Computed values

Crystal  Symmetry  System  Method  Remark  Result
Nb2VWC3 (niobium vanadium tungsten carbide)  R3m  (11-20) surface plane, 7.7 Å film  r2SCAN+SOC  -  calculated electronic band gap 0.00 eV
Mg3Pd2In intermetallic  P4/mmm  -  DFT (r2SCAN)  -  ΔEf -0.55 eV atom⁻¹
MnCo4Pd intermetallic  P2/m  -  DFT (r2SCAN)  without LO-TO splitting  ω_max(Γ) 307 1/cm
Rb2NiS2 (rubidium nickel sulfide)  Immm  substitutional arsenic impurity at the sulfur site, 12.5% As  hybrid DFT (HSE06)  -  calculated largest eigenvalue gap in the neighborhood of the Fermi level 1.496 eV; calculated ε(lowest unoccupied) − ε(highest occupied) 1.496 eV; net magnetic moment of the simulation cell (spin only) 1 Bohr magnetons; maximum local spin moment 1.131 Bohr magnetons